crystal & case & functional & result \\
\hline
RuCp2 adsorbed on AlN(10-10), with one NH2 on each top Al and one H on each top N & non-dissociative adsorption, θ = 1.08 nm⁻² & r2SCAN+rVV10 & sum of the net atomic Bader charges over the adsorbate -0.01 e; vacuum level shift upon adsorption -0.12 eV \\
cyclo[CCHCH$_{2}$CH$_{2}$CHCHCHCH] adsorbed on Al/Cu-terminated θ-CuAl$_{2}$(101) & - & rev-vdW-DF2 & Bader net charge Q$_{ads}$ -1.74 e; work function change upon adsorption at one adsorbate per 1.41 nm² -0.34 eV; ω$_{max}$ of the adsorbate (harmonic) 3030 1/cm \\